First-principles data

Task: estimate the MS1 result for KAuCl2 in P6_3/mmc (remark: doubtful).
Answer: hole effective mass (harmonic mean over directions) 2.536 m₀